MoAlSi (P3$_2$12, no. 153) by r²SCAN -> field gradient Vzz (Mo) -5.22 ×10²¹ V/m², field gradient's asymmetry (Mo) 0.12, quadrupole coupling size (Mo) 2.78 MHz, highest NQR line (Mo) 0.831 MHz, field gradient Vzz (Al) -2.19 ×10²¹ V/m², field gradient's asymmetry (Al) 0.08
La$_2$IrO$_6$ (P2$_1$/c, no. 14) by HSE -> calculated band gap 2.0 eV
CaSc$_2$ (P4/nmm, no. 129) by r²SCAN -> site moments (Ca) 0.06 μB
Zr$_3$N$_4$ (Pnma, no. 62) by r²SCAN -> bulk over shear modulus 2.13, longitudinal sound speed 7.29 km/s, transverse sound speed 3.92 km/s, mean sound speed 4.37 km/s, Debye temperature 562 K, minimum lattice thermal conductivity 1.6 W/(m K)